regular O atom near the interface of amorphous SiO2 on rutile SnO2(101), 0.8 Å into the amorphous SiO2 from interface 1, total charge +1, reaction: O-H → H on another O, sought towards the channel's middle / r²SCAN (remark: one path at one site in one model; a route with other bond changes is lower; only H's modes are counted; not checked against measurements) / zero-point energy of the transition state minus that of the reactant state, with hydrogen -0.124 eV / forward-barrier shift from zero-point motion with deuterium -0.088 eV / zero-point shift of the backward barrier, protium -0.133 eV / change in reverse barrier height due to zero-point energy, D case -0.094 eV / zero-point energy contribution to ΔE of reaction, with hydrogen 0.009 eV / ΔZPE of reaction for D 0.007 eV
N DB with two Si back bonds near the Si3N4/(001) Si interface, 1.6 Å into the amorphous Si3N4 from interface 1, total charge -1, reaction: N-H + H in a bond of the channel → bare N + H2 / r²SCAN (remark: one path at one site in one model; the bonds that change differ from those named; only H's modes are counted; not checked against measurements) / zero-point energy of the transition state minus that of the reactant state, with hydrogen -0.185 eV / forward-barrier shift from zero-point motion with deuterium -0.131 eV / zero-point shift of the backward barrier, protium -0.083 eV / change in reverse barrier height due to zero-point energy, D case -0.059 eV / zero-point energy contribution to ΔE of reaction, with hydrogen -0.102 eV / ΔZPE of reaction for D -0.072 eV
V_O defect in the vicinity of the interface between a-Al2O3 and the (001) surface of SnO, 2.7 Å into the amorphous Al2O3 from interface 1, total charge 0, reaction: the O vacancy + H2 → 2 H on its cations / r2SCAN+rVV10 (remark: one path at one site in one model; the products have a lower arrangement; only H's modes are counted; not checked against measurements) / zero-point energy of the transition state minus that of the reactant state, with hydrogen 0.025 eV / forward-barrier shift from zero-point motion with deuterium 0.018 eV / zero-point shift of the backward barrier, protium -0.044 eV / change in reverse barrier height due to zero-point energy, D case -0.031 eV / zero-point energy contribution to ΔE of reaction, with hydrogen 0.068 eV / ΔZPE of reaction for D 0.048 eV
an O vacancy near the interface of amorphous Al2O3 on amorphous SiO2, 6.1 Å into the amorphous SiO2 from interface 1, total charge +1, reaction: among the atoms of Si-H-Si, a step that breaks Si-H and forms O-H / r²SCAN (remark: one path at one site in one model; a more direct path may be much lower; may include a change elsewhere in the stack; more than one step, with one saddle converged; only H's modes are counted; not checked against measurements) / zero-point energy of the transition state minus that of the reactant state, with hydrogen -0.094 eV / forward-barrier shift from zero-point motion with deuterium -0.066 eV / zero-point shift of the backward barrier, protium -0.163 eV / change in reverse barrier height due to zero-point energy, D case -0.115 eV / zero-point energy contribution to ΔE of reaction, with hydrogen 0.069 eV / ΔZPE of reaction for D 0.048 eV
V_O defect in the interface region of a-HfO2 on a-SiO2, interface model 2, 5.4 Å into the amorphous HfO2 from interface 1, total charge 0, reaction: among the atoms of the O vacancy + H2, a step that breaks Hf-H, Hf-H, Hf-H and Hf-O and forms Hf-H, Hf-H, Hf-O, Hf-H and Hf-O / r²SCAN (remark: one path at one site in one model; a more direct path may be much lower; only H's modes are counted, with one too many at the saddle; not checked against measurements) / zero-point energy of the transition state minus that of the reactant state, with hydrogen -0.002 eV / forward-barrier shift from zero-point motion with deuterium -0.002 eV / zero-point shift of the backward barrier, protium -0.011 eV / change in reverse barrier height due to zero-point energy, D case -0.008 eV / zero-point energy contribution to ΔE of reaction, with hydrogen 0.009 eV / ΔZPE of reaction for D 0.006 eV
an N vacancy near the interface of HfO2 on GaN(0001), 1.5 Å into the GaN from interface 1, the Ga face, (0001), of GaN against HfO2, total charge +2, reaction: H in the N vacancy → the vacancy + H on a nearby anion / r²SCAN (remark: one path at one site in one model; an end point may not be fully relaxed; the reactants have a lower arrangement; the products have a lower arrangement; only H's modes are counted; not checked against measurements) / zero-point energy of the transition state minus that of the reactant state, with hydrogen -0.048 eV / forward-barrier shift from zero-point motion with deuterium -0.034 eV / zero-point shift of the backward barrier, protium -0.166 eV / change in reverse barrier height due to zero-point energy, D case -0.118 eV / zero-point energy contribution to ΔE of reaction, with hydrogen 0.118 eV / ΔZPE of reaction for D 0.083 eV
the reaction HCOOH* → COOH* + H* on Mo(110) precovered with 2.3 (Cp) per nm², 1.75 nm² cell / rev-vdW-DF2 (remark: the barrier may be too high, as the path starts above the reactants' lowest state) / ZPE correction to the forward barrier -0.14 eV
missing O atom near the interface of a SiO2 film on Si(110), 0.1 Å into the Si from interface 1, total charge 0, reaction: Si-Si + H2 → Si-H + H-Si / r²SCAN (remark: one path at one site in one model; only H's modes are counted; not checked against measurements) / zero-point energy of the transition state minus that of the reactant state, with hydrogen 0.032 eV / forward-barrier shift from zero-point motion with deuterium 0.022 eV / zero-point shift of the backward barrier, protium -0.070 eV / change in reverse barrier height due to zero-point energy, D case -0.050 eV / zero-point energy contribution to ΔE of reaction, with hydrogen 0.102 eV / ΔZPE of reaction for D 0.072 eV
a Si dangling bond (backed by one Ge, one O and one Si) near the interface of HfO2/SiO2 on Si0.75Ge0.25(001) strained to Si, 0.6 Å into the Si0.75Ge0.25 from interface 1, the upper (001) face of Si0.75Ge0.25 against SiO2, total charge -1, reaction: Si-H + H in a bond of the channel → bare Si + H2 / r²SCAN (remark: one path at one site in one model; the bonds that change differ from those named; only one step of a longer route, starting from an intermediate; only H's modes are counted, with one too many at the saddle; the same calculation in HSE06 missed its lab check) / zero-point energy of the transition state minus that of the reactant state, with hydrogen -0.131 eV / forward-barrier shift from zero-point motion with deuterium -0.093 eV / zero-point shift of the backward barrier, protium -0.093 eV / change in reverse barrier height due to zero-point energy, D case -0.066 eV / zero-point energy contribution to ΔE of reaction, with hydrogen -0.038 eV / ΔZPE of reaction for D -0.027 eV
an As dangling bond (backed by one As, one Ga and one In) near the interface of Al2O3 on As-terminated In0.5Ga0.5As(001), 1.3 Å into the In0.5Ga0.5As from interface 1, the upper As-terminated (001) face of In0.5Ga0.5As against Al2O3, total charge 0, reaction: As• + NH3 → As-NH2 + H / r²SCAN (remark: one path at one site in one model; the released atom ends up bonded, not free; an end point may not be fully relaxed; may include a change elsewhere in the stack; more than one step, with one saddle converged; the path dips below its end; only H's modes are counted; not checked against measurements) / zero-point energy of the transition state minus that of the reactant state, with hydrogen -0.189 eV / forward-barrier shift from zero-point motion with deuterium -0.134 eV / zero-point shift of the backward barrier, protium -0.047 eV / change in reverse barrier height due to zero-point energy, D case -0.033 eV / zero-point energy contribution to ΔE of reaction, with hydrogen -0.143 eV / ΔZPE of reaction for D -0.101 eV
a regular As-As bond near the interface of Al2O3 on As-terminated GaAs(001), 1.0 Å into the GaAs from interface 1, the upper As-terminated (001) face of GaAs against Al2O3, total charge 0, reaction: As-As + NH3 → As-NH2 + H-As / r²SCAN (remark: one path at one site in one model; the products have a lower arrangement; only H's modes are counted, with one too many at the saddle; not checked against measurements) / zero-point energy of the transition state minus that of the reactant state, with hydrogen -0.124 eV / forward-barrier shift from zero-point motion with deuterium -0.088 eV / zero-point shift of the backward barrier, protium 0.000 eV / change in reverse barrier height due to zero-point energy, D case 0.000 eV / zero-point energy contribution to ΔE of reaction, with hydrogen -0.124 eV / ΔZPE of reaction for D -0.088 eV
reaction Al(N(CH3)2)2* → Al(N(CH3)2)* + N(CH3)2* on Al-terminated θ-CuAl2(001) precovered with 13.7 O per nm², cell cross-section 1.46 nm^2 / rev-vdW-DF2 (remark: the layer has a lower arrangement that the search missed; the saddle has no imaginary mode on a rigid slab; the surface itself rearranges; counts from the reactant's rearranged layer; may include a further rebuilding of the surface) / ZPE correction to the forward barrier -0.05 eV